Simulation summary

Calculations on an O atom (bonded to 2 In, 1 Ga and 1 Zn; 3.45 Å from the defect) at interstitial H (charge -1; as H on metal; nearest metals Zn at 1.6 Å, Zn at 1.8 Å, Ga at 2.8 Å, Ga at 3.0 Å and In at 3.1 Å) in InGaZnO₄ quenched into the amorphous state at 3 K ps⁻¹ with r2SCAN (remark: such values missed their lab check; a learned potential made the glass; usually not the lowest form at this charge) yield an electric quadrupole coupling constant C_Q of the O-17 nucleus of 2.30 MHz and a η (EFG) of 0.66. Calculations on an O atom (bonded to 2 In and 2 Ga; 3.56 Å from the defect) at interstitial H (charge +1; as a hydroxyl; nearest metals Ga at 2.5 Å, Zn at 2.7 Å, In at 2.8 Å, Ga at 3.4 Å and Ga at 3.4 Å) in amorphous In-Ga-Zn oxide (In:Ga:Zn = 1:3:2) with r2SCAN (remark: such values missed their lab check; a learned potential made the glass) yield an electric quadrupole coupling constant C_Q of the O-17 nucleus of -2.33 MHz and a η (EFG) of 0.52.